Calculated properties

Calculations on PtAs (11-20) (P6<sub>3</sub>/mmc, #194) (thickness t = 3.9 Å) with DFT (PBEsol) yield a work function of 4.39 eV.

With DFT-LDA, we obtain for a two-dimensional (2D) nanosheet of Cd<sub>3</sub>HgCl<sub>5</sub>Br<sub>3</sub> (Cm, #8) (1-layer slab) an ionization potential of 7.68 eV.

With r2SCAN meta-GGA, we obtain for a (001) film of InTe (about 9 Å thick, with Ga for the outermost In) a density of states within about 0.2 eV of the Fermi level of 0.432 states/eV per atom.

Calculations on TaVO<sub>4</sub> (010) (Cmmm, #65) (thickness t = 6.7 Å) with DFT (PBE) yield a mean distance to the nearest neighbour of 1.945 Å, a distance between the film's outermost nuclei of 6.156 Å and a shortest distance between two atoms of 1.898 Å.